Calculated properties

Within r²SCAN, Mg2Pt3As (R-3m) (on the lattice of Mg2Ni3As) is found to have a mean density of states in a window of roughly ±0.2 eV centred on EF of 0.280 states/eV per atom.

NbVN2 (Imm2) (+2.4% [001] uniaxial strain) was studied in WC, where its mean density of states in a window of roughly ±0.2 eV centred on EF equals 0.159 states/eV per atom and its average Fermi velocity equals 2.690 10⁵ m/s.

Sc3O (R-3c) was studied in r²SCAN, where its mean density of states in a window of roughly ±0.2 eV centred on EF equals 1.049 states/eV per atom.

Within HSE06, BaAg2Pb2 (I4/mmm) is found to have a mean density of states in a window of roughly ±0.2 eV centred on EF of 0.344 states/eV per atom.

Ru2Pt3 (R-3m) (+1.6% biaxial strain in the (0001) plane) was studied in r²SCAN, where its mean density of states in a window of roughly ±0.2 eV centred on EF equals 1.079 states/eV per atom, its energy relative to the unstrained structure equals 13.35 meV/atom and its mean in-plane stress σ∥ (positive = tensile) equals 8.613 GPa.

Within r²SCAN, MnFe2Pt (I4/mmm) (fixed MnFe2Ni cell) (remark: doubtful: it relaxed to a cell whose proportions differ from the given one's by over 8%) is found to have a mean density of states in a window of roughly ±0.2 eV centred on EF of 0.586 states/eV per atom, an average Fermi velocity of 4.683 10⁵ m/s, a spin polarisation in the vicinity of the Fermi level of -38.72 % and a largest local spin magnetic moment μ_spin of 3.404 μ_B.

Within r²SCAN, Ta2Ti2C3 (R3m) is found to have a mean density of states in a window of roughly ±0.2 eV centred on EF of 0.414 states/eV per atom.

Fe2Co3Pd (P4mm) was studied in GAM, where its mean density of states in a window of roughly ±0.2 eV centred on EF equals 0.908 states/eV per atom, its spin polarisation in the vicinity of the Fermi level equals -70.89 % and its largest local spin magnetic moment μ_spin equals 3.088 μ_B.

Within HSE06, In3P2As (P-3m1) (-0.5% uniaxial strain along [0001]) is found to have a mean density of states in a window of roughly ±0.2 eV centred on EF of 0.378 states/eV per atom.

Within HSE06, Hf4Zr (I4/m) is found to have a mean density of states in a window of roughly ±0.2 eV centred on EF of 1.033 states/eV per atom.

Within TM, LuO3 (Cmcm) (+1% biaxial strain in the (001) plane) is found to have a mean density of states in a window of roughly ±0.2 eV centred on EF of 1.080 states/eV per atom.

LaPtAs (I4_1md) (+3% biaxial strain in (110), no Poisson relaxation) was studied in PBEsol, where its mean density of states in a window of roughly ±0.2 eV centred on EF equals 0.505 states/eV per atom, its energy relative to the unstrained structure equals 31.55 meV/atom and its mean in-plane stress σ∥ (positive = tensile) equals 7.012 GPa.

CSi3 (P-6m2) (+0.75% (0001) biaxial strain) was studied in GFN1-xTB (tight binding), where its mean density of states in a window of roughly ±0.2 eV centred on EF equals 0.075 states/eV per atom, its energy relative to the unstrained structure equals 1.085 meV/atom and its mean in-plane stress σ∥ (positive = tensile) equals 1.613 GPa.

Within HSE06, La3NiAl5 (P-62m) is found to have a mean density of states in a window of roughly ±0.2 eV centred on EF of 0.381 states/eV per atom, a Voigt–Reuss–Hill shear modulus of 43.01 GPa, a Hill Young's modulus EH of 106.6 GPa, a C11 of 109.1 GPa, a C12 of 41.75 GPa and a C13 of 50.84 GPa.

Within SCAN, ScRhPtAu (Pmmm) is found to have a mean density of states in a window of roughly ±0.2 eV centred on EF of 0.761 states/eV per atom and an average Fermi velocity of 3.385 10⁵ m/s.

TiPdGe (P-6m2) was studied in HSE06, where its mean density of states in a window of roughly ±0.2 eV centred on EF equals 0.318 states/eV per atom and its average Fermi velocity equals 4.296 10⁵ m/s.